Q: What does DFT-PBEsol give for a 2D sheet of BiSb₃Te₆?
A: The harmonic average of the effective mass of holes over crystal directions is 0.624 m0.

Q: What does PBE+D3(BJ) give for WMoS4 in P-6m2 (+3% biaxial strain in the (0001) plane, other dimensions held)?
A: The harmonic average of the effective mass of holes over crystal directions is 0.603 m0, the E_strain is 26.57 meV per atom and the mean in-plane stress (negative in compression) is 7.912 GPa.

Task: estimate the rev-vdW-DF2 result for β-quartz GeO₂ (remark: doubtful).
Answer: harmonic average of the effective mass of holes over crystal directions 3.460 m0

Task: estimate the PBE+D3(BJ) result for SrZrO₂I₂ in P4mm, No. 99 (remark: doubtful).
Answer: harmonic average of the effective mass of holes over crystal directions 0.703 m0

Task: estimate the DFT-PBE result for SrYGaO₄ in I4mm, No. 107 (at 4 GPa).
Answer: harmonic average of the effective mass of holes over crystal directions 1.691 m0

Task: estimate the DFT (LDA) result for Sr₂LaNbO₆ in Amm2, No. 38 (remark: doubtful).
Answer: harmonic average of the effective mass of holes over crystal directions 0.787 m0

Task: estimate the DFT-PBE result for Ga4AlN5 in I-4.
Answer: harmonic average of the effective mass of holes over crystal directions 0.431 m0

Q: What does LAK give for WS₃ in P4̄2₁m, No. 113?
A: The harmonic average of the effective mass of holes over crystal directions is 1.103 m0.

Q: What does DFT (LDA) give for ordered GeS₀.₂₅Se₀.₇₅ in Pm, No. 6 (remark: doubtful)?
A: The harmonic average of the effective mass of holes over crystal directions is 0.354 m0.

Task: estimate the PBE+D3(BJ) result for ZrCl₄ in P2/c, No. 13 (+1.5% shear strain between [010] and [001]) (remark: doubtful).
Answer: harmonic average of the effective mass of holes over crystal directions 1.855 m0

Q: What does PBE+D3(BJ) give for SeO₂ in Pmc2₁, No. 26?
A: The harmonic average of the effective mass of holes over crystal directions is 2.339 m0.

Q: What does DFT-PBEsol give for forsterite (Mg2SiO4) in Pnma?
A: The harmonic average of the effective mass of holes over crystal directions is 2.113 m0.

Task: estimate the DFT-PBE result for NaCa₂Ta₃O₁₀ in P4/mmm, No. 123 (remark: doubtful).
Answer: harmonic average of the effective mass of holes over crystal directions 2.250 m0

Q: What does DFT-PBEsol give for Sr₂HfZrO₆ in Fm3̄m, No. 225 (remark: doubtful)?
A: The harmonic average of the effective mass of holes over crystal directions is 1.245 m0.

Q: What does WC give for ClF₃ in Cmc2₁, No. 36?
A: The harmonic average of the effective mass of holes over crystal directions is 4.003 m0.

Task: estimate the DFT-PBE result for cubic perovskite CaSnO₃ (remark: doubtful).
Answer: harmonic average of the effective mass of holes over crystal directions 1.031 m0

Q: What does LAK give for a 2D sheet of ordered Sb₂Se₁.₅Te₁.₅?
A: The harmonic average of the effective mass of holes over crystal directions is 0.373 m0.

Task: estimate the GFN1-xTB (tight binding) result for ordered W₀.₂₅Mo₀.₇₅S₂ in Imm2, No. 44 (+2.4% biaxial strain in the (010) plane, other dimensions held) (remark: doubtful: it relaxed to a cell whose proportions differ from the given one's by over 8%).
Answer: harmonic average of the effective mass of holes over crystal directions 0.902 m0, E_strain 12.33 meV per atom and mean in-plane stress (negative in compression) 4.474 GPa

Task: estimate the PBE+D3 result for GeSiO4 in Cmmm (+1.6% uniaxial strain along [100]).
Answer: harmonic average of the effective mass of holes over crystal directions 1.393 m0, E_strain 3.080 meV per atom and stress along the uniaxial loading direction (positive for tension) 6.816 GPa

Task: estimate the DFT (LDA) result for ordered Ge₂.₅Sn₀.₅N₄ in I4̄, No. 82 (remark: doubtful).
Answer: harmonic average of the effective mass of holes over crystal directions 1.512 m0

Task: estimate the DFT (LDA) result for Mn₂P₂O₇ in P2₁/c, No. 14 (+1.6% biaxial strain in the (001) plane, other dimensions held) (remark: not the ground state).
Answer: harmonic average of the effective mass of holes over crystal directions 1.599 m0, largest local magnetic moment (spin contribution) 4.473 μB, E_strain 4.221 meV per atom and mean in-plane stress (negative in compression) 4.322 GPa

Q: What does DFT-PBEsol give for SrTi2GeO6 in P4/mmm (remark: doubtful)?
A: The harmonic average of the effective mass of holes over crystal directions is 1.272 m0.

Q: What does DFT-r2SCAN give for ordered GaP₀.₂₅As₀.₇₅ in Pc, No. 7 (+1% biaxial strain in the (010) plane)?
A: The harmonic average of the effective mass of holes over crystal directions is 0.146 m0.

Q: What does DFT-r2SCAN give for LaYAl₂O₆ in R32, No. 155 (+2.4% uniaxial strain along [11-20]) (remark: doubtful: the cells may differ in a second way, such as a distortion that only some of them made, so their differences needn't come from the stated change)?
A: The harmonic average of the effective mass of holes over crystal directions is 1.094 m0 and the E_strain is 5.329 meV per atom.